Simulation summary

r²SCAN+rVV10 run on I4/mmm Gd2BiO2(001)/Fm-3m RbF(100) (remark: this method failed a lab check: work of separation) finished: work of separation = 0.470 J/m²
r²SCAN+rVV10 run on P63mc CdSe(10-10)/R-3m GeSb2Te4(0001) finished: work of separation = 0.336 J/m², shortest distance across = 3.11 Å, interface dipole = 0.610 eV
r²SCAN+rVV10 run on Pnma Ni3B(010) on Fm-3m Na2Te(111) (remark: this method failed a lab check: work of separation) finished: work of separation = 1.52 J/m²
r²SCAN+rVV10 run on I-42d ZnSiAs2(110) on P-4m2 Ga2AsP(100) [zincblende (110)] finished: work of separation = 1.90 J/m², shortest distance across = 2.29 Å, interface dipole = 0.0295 eV
r²SCAN+rVV10 run on Fm-3m NaF(100)/Pm-3m Ca3BiN(100) finished: work of separation = 0.437 J/m², shortest distance across = 2.38 Å, interface dipole = -0.981 eV
r²SCAN+rVV10 run on Ru(0001) deposited on TaN-terminated TaN(0001) (ε-TaN type) finished: work of separation = 3.08 J/m², work of adhesion (at most twice the metal's surface energy) = 3.08 J/m², contact angle = 92.8 degrees, spacing = 2.01 Å
r²SCAN+rVV10 run on Fm-3m Al(110)/C2/m MgV2O6(001) (remark: this method failed a lab check: work of separation) finished: work of separation = 1.32 J/m²
r²SCAN+rVV10 run on F-43m ZnTe(100) on I4/mmm Ba3In2O6(001) finished: work of separation = 0.906 J/m², shortest distance across = 1.93 Å, interface dipole = 2.05 eV
r²SCAN+rVV10 run on Fm-3m NaCl(100) on I-42d AgAlS2(101), fit 2 finished: work of separation = 0.341 J/m², shortest distance across = 2.25 Å, interface dipole = -1.70 eV
r²SCAN+rVV10 run on I4/mmm NbGa3(112)/P63mc AlN(11-20) (remark: this method failed a lab check: work of separation) finished: work of separation = 1.98 J/m²
r²SCAN+rVV10 run on Pna21 MgSiN2(010)/Cmc21 Si2N2O(110) finished: work of separation = 4.22 J/m², shortest distance across = 1.68 Å, interface dipole = -0.159 eV
r²SCAN+rVV10 run on P4/mbm Mo3B2(110) on Fm-3m SrCl2(111) (remark: this method failed a lab check: work of separation) finished: work of separation = 0.895 J/m²
r²SCAN+rVV10 run on Fm-3m NaBr(100)/Pbca PdSe2(001) finished: work of separation = 0.323 J/m², shortest distance across = 3.09 Å, interface dipole = -0.164 eV
r²SCAN+rVV10 run on P-1 HfZrO4(101) [baddeleyite (-101)]/R-3c AlF3(11-20) finished: work of separation = 1.88 J/m², shortest distance across = 1.78 Å, interface dipole = -2.33 eV
r²SCAN+rVV10 run on P63/mmc MoS2(0001)/Pnma BaI2(100) finished: work of separation = 0.198 J/m², shortest distance across = 3.56 Å, interface dipole = -0.0657 eV
r²SCAN+rVV10 run on Fm-3m YSb(100)/Fm-3m KCl(100) (remark: this method failed a lab check: work of separation) finished: work of separation = 0.604 J/m²
r²SCAN+rVV10 run on Pm-3m BaNbO3(111) on Pnma Ni3B(010) finished: work of separation = 3.41 J/m², shortest distance across = 2.01 Å, contact potential = -0.307 eV
r²SCAN+rVV10 run on Pm-3m KMgF3(110)/I41/a SrAu2O4(110) finished: work of separation = 0.973 J/m², shortest distance across = 1.90 Å, interface dipole = -0.461 eV
r²SCAN+rVV10 run on R-3m NaErS2(10-14)/P-4m2 AlGaAs2(100) [zincblende (110)], coincidence cell 2 finished: work of separation = 0.670 J/m², shortest distance across = 2.38 Å, interface dipole = -1.43 eV
r²SCAN+rVV10 run on Cmcm YGe(001)/Pnma NiGe(001), coincidence cell 2 finished: work of separation = 1.96 J/m², shortest distance across = 2.36 Å, contact potential = -1.33 eV
r²SCAN+rVV10 run on Ti(0001) deposited on fluorite-structured ThO2(111) (remark: this method failed a lab check: a work of adhesion's change between two substrates) finished: work of separation = 2.02 J/m², work of adhesion (at most twice the metal's surface energy) = 2.02 J/m², contact angle = 99.3 degrees
r²SCAN+rVV10 run on Pm-3m KMgF3(100)/Pnnm FeP2(101) finished: work of separation = 0.494 J/m², shortest distance across = 2.56 Å, interface dipole = -0.680 eV
r²SCAN+rVV10 run on F-43m ZnSe(100)/P42/nmc Zn3P2(001) finished: work of separation = 1.62 J/m², shortest distance across = 2.28 Å, interface dipole = 1.86 eV
r²SCAN+rVV10 run on Pm-3m CsBr(110)/R3m CsGeI3(11-20) finished: work of separation = 0.125 J/m², shortest distance across = 3.91 Å, interface dipole = 0.0195 eV